Simulation summary

* titanium tantalum carbide Ti₇Ta₃C₈ (space group Pm, monoclinic), (001) slab: PBEsol surface energy 2.9 J/m2
* technetium silicide Tc₅Si₃ (space group I4/mcm, tetragonal), (101) slab: r2SCAN surface energy 2.1 J/m2